Calculated properties

r²SCAN on HSE06 geometries run on sinoite (N2OSi2), H-H pair (H_i–H_i), charge +1, spin 1/2, about C1 symmetry, nucleus: N with 1 H at 1.06 Å and 3 Si at 1.82 to 1.84 Å, 2.55 Å from the atom with the most spin (remark: this charge is never the stable one) finished: ¹⁴N NQCC = 1.30 MHz, N↑ − N↓ in the atom's Voronoi cell = 0.057 electrons
r²SCAN on HSE06 geometries run on β-N4Si3, Ta interstitial (Ta_i), charge +3, spin 1, about S6 symmetry, nucleus: N with 3 Si at 1.78 to 1.80 Å and 1 Ta at 2.34 Å, 2.34 Å from the atom with the most spin, mean of 6 alike finished: ¹⁴N NQCC = -0.90 MHz, N↑ − N↓ in the atom's Voronoi cell = 0.029 electrons
r²SCAN on HSE06 geometries run on w-AlN, Al-site vacancy (VAl), charge -2, spin 1/2, about Cs symmetry, nucleus: N with 4 Al at 1.89 to 1.90 Å, 2.89 Å from the atom with the most spin, mean of 2 alike finished: ¹⁴N NQCC = -0.05 MHz, N↑ − N↓ in the atom's Voronoi cell = 0.036 electrons
r²SCAN on HSE06 geometries run on wurtzite GaN, gallium–nitrogen divacancy (VGa–VN), charge +1, spin 1/2, about C1 symmetry, nucleus: N with 3 Ga at 1.85 to 1.87 Å, 3.45 Å from the atom with the most spin, mean of 2 alike finished: ¹⁴N NQCC = -1.72 MHz, N↑ − N↓ in the atom's Voronoi cell = 0.052 electrons
r²SCAN on HSE06 geometries run on 4H-CSi (P63mc, hexagonal), N-vacancy pair (NC–VSi), 4H polytype, charge -2, spin 1/2, on the hexagonal site of C and the quasi-cubic site of Si, about C1 symmetry, nucleus: N with 3 Si at 1.76 to 1.77 Å, part of the defect, 3.49 Å from the atom with the most spin finished: ¹⁴N NQCC = -2.70 MHz, N↑ − N↓ in the atom's Voronoi cell = 0.006 electrons
r²SCAN on HSE06 geometries run on beta-Ga2O3 (C2/m, monoclinic), F-N pair (FO–NO), charge +1, spin 1/2, on the O site with 3 Ga at a mean 1.91 Å and the O site with 3 Ga at a mean 1.87 Å, about C1 symmetry, nucleus: N with 3 Ga at 1.89 to 1.93 Å, part of the defect and with the most spin finished: ¹⁴N NQCC = 3.94 MHz, N↑ − N↓ in the atom's Voronoi cell = 0.870 electrons
r²SCAN on HSE06 geometries run on h-BN (P63/mmc), vacancy of N next to interstitial H, at the measured lattice, charge +1, spin 1/2, about Cs symmetry, nucleus: N with 3 B at 1.42 to 1.45 Å, 3.04 Å from the atom with the most spin, mean of 2 alike (remark: this charge is never the stable one) finished: ¹⁴N NQCC = -0.38 MHz, N↑ − N↓ in the atom's Voronoi cell = 0.016 electrons
r²SCAN on HSE06 geometries run on diamond cubic Si, N-Sn pair (NSi–SnSi), charge 0, spin 1/2, about C3v symmetry, nucleus: N with 3 Si at 1.86 to 1.87 Å, part of the defect, 2.84 Å from the atom with the most spin finished: ¹⁴N NQCC = -2.35 MHz, N↑ − N↓ in the atom's Voronoi cell = 0.118 electrons
DD-PBE0 on HSE06 geometries run on ordered Hf0.5Zr0.5O2 (Pc, monoclinic), N-vacancy pair (NO–VO), polar orthorhombic phase, Hf and Zr in alternate (001) planes, charge 0, spin 1/2, on the O site with 1 Hf and 2 Zr at a mean 2.11 Å and the O site with 2 Hf and 2 Zr at a mean 2.19 Å, about C1 symmetry, nucleus: N with 2 Zr at 2.07 to 2.23 Å and 2 Hf at 2.13 to 2.15 Å, part of the defect, 4.47 Å from the atom with the most spin (remark: the sign means little, as η is near 1) finished: ¹⁴N NQCC = -0.66 MHz
r²SCAN on HSE06 geometries run on rutile GeO2, N on the O site (NO), charge +2, spin 1/2, about C1 symmetry, nucleus: N with 1 O at 1.41 Å and 2 Ge at 1.86 to 2.04 Å, part of the defect and with the most spin (remark: this charge is never the stable one) finished: ¹⁴N NQCC = -5.04 MHz, N↑ − N↓ in the atom's Voronoi cell = 0.764 electrons
r²SCAN on HSE06 geometries run on rutile SnO2 (P42/mnm), N on O's site, charge +1, spin 1, about Cs symmetry, nucleus: N with 3 Sn at 2.14 to 2.43 Å, part of the defect and with the most spin (remark: this charge is never the stable one) finished: ¹⁴N NQCC = -4.70 MHz, N↑ − N↓ in the atom's Voronoi cell = 1.587 electrons
PBEsol on HSE06 geometries run on monoclinic HfO2 (P21/c, monoclinic), N-N pair (NO–NO), charge +1, spin 1/2, on the O site with 3 Hf at a mean 2.08 Å and the O site with 3 Hf at a mean 2.08 Å, about C1 symmetry, nucleus: N with 1 N at 1.36 Å and 3 Hf at 2.19 to 2.20 Å, part of the defect, 1.36 Å from the atom with the most spin (remark: the sign means little, as η is near 1) finished: ¹⁴N NQCC = 3.31 MHz